First-principles data

Compound & Symmetry & Case & measured & Functional & Remark & Electron affinity [eV] \\
\hline
scheelite-type PWO & I4$_1$/a & (001) surface, d$_{slab}$ = 14.9 Å & - & rev-vdW-DF2 & - & 4.3 \\
orthorhombic tridymite (silica) & C222$_1$ & (110) surface, d$_{slab}$ = 4.4 Å & SiO2 (amorphous): electron affinity = 0.9 eV (300 K, approximate) & DFT-LDA & - & 3.1 \\
BaSnS2 & - & (010) film, about 12 Å thick, with Sr for the outermost Ba & - & GGA-PBEsol & - & 2.4 \\
WMoS3Se & Pm & sheet, 2 layers & - & PBE+D3(BJ) & doubtful & 4.6 \\